Computed values

Task: estimate the LDA result for Hg2Sn2S3Te in P4mm.
Answer: reflectance at 589 nm 51.39 %, refractive index n (λ = 589 nm) 4.112, extinction coefficient at 589 nm 2.776, refractive index n (λ = 193 nm) 1.278 and extinction coefficient at 193 nm 1.617

Q: What does HSE12 give for ordered SnS0.5Se1.5 in P3m1 (using the Mo2SSe3 cell parameters)?
A: The theoretical bandgap energy is 0.00 eV.

Q: What does CHGNet 0.3.0 (machine-learned potential) give for Ni3Au2Zn3 in P-4m2 ([001] axis strained by +1.5%, remaining dimensions unchanged)?
A: The strain energy is 1.378 meV/atom and the uniaxial stress (+ tensile, − compressive) is 2.030 GPa.

Task: estimate the LDA result for NbWGe2Si2 in C2/m (biaxial ε_∥ = +0.8%, (001) plane).
Answer: electronic density of states near the Fermi level (within about 0.2 eV) 0.260 states/eV per atom, strain energy 2.248 meV/atom and average in-plane stress (σ_xx + σ_yy)/2 (tensile > 0) 3.210 GPa

Measurements on unstrained HfO2 (phase not stated) find a smallest direct gap of 5.9 eV.
Task: estimate the optB88-vdW result for cotunnite HfO2 in Pnma ([010] axis strained by +2%, remaining dimensions unchanged).
Answer: theoretical direct band gap 3.610 eV

Q: What does HSE06 give for Mo3Co4Sn2 in P-3m1?
A: The electronic density of states near the Fermi level (within about 0.2 eV) is 0.379 states/eV per atom, the spin polarization near E_F is 32.32 % and the highest spin magnetic moment among all atomic sites is 1.857 μB.

Q: What does BEEF-vdW give for ZrMnRhGe in F-43m (using the TiMnRhGe cell parameters)?
A: The magnetic moment per atom is 0.00 μB per atom.

Task: estimate the r2SCAN result for PtTi7 in Fm-3m.
Answer: formation enthalpy -0.17 eV/atom

Q: What does OFR2 give for Nb2WSe6 in C2/m (remark: doubtful: it includes the strain energy of another functional's geometry)?
A: The formation enthalpy is -0.76 eV/atom.

Task: estimate the r2SCAN+rVV10 result for InAl11O17 in P63/mmc (+2% biaxial strain in the (10-10) plane, other dimensions held).
Answer: strain energy 10.12 meV/atom and average in-plane stress (σ_xx + σ_yy)/2 (tensile > 0) 7.287 GPa

As measured, Ta (Im-3m) has a Poisson's ratio of 0.337, a longitudinal speed of sound of 4.1 km/s (polycrystal, 293 K), a transverse speed of sound of 2 km/s (293 K) and a Debye temperature of 228 K (resistivity).
Q: What does r2SCAN give for A15 Ta?
A: The isotropic Poisson ratio (VRH) is 0.349, the longitudinal sound speed in the polycrystalline material is 4.292 km/s, the polycrystalline transverse sound velocity is 2.067 km/s and the elastic-constant Debye temperature T_D is 261.4 K.

Q: What does GW (G0W0@r2SCAN) give for triclinic tetrathiafulvalene (C6H4S4)?
A: The theoretical direct band gap is 3.677 eV.

Task: estimate the PBEsol result for TaRuPt4 in F-43m (remark: doubtful).
Answer: electronic density of states near the Fermi level (within about 0.2 eV) 0.709 states/eV per atom

Task: estimate the Hartree-Fock result for HgZnSSe in P6_3mc.
Answer: theoretical direct band gap 7.500 eV

Task: estimate the LDA result for In2ZnTe2 in P21/m.
Answer: electronic density of states near the Fermi level (within about 0.2 eV) 0.336 states/eV per atom

Q: What does PBEsol give for MgCdMo2O8 in P2?
A: The formation enthalpy is -2.08 eV/atom.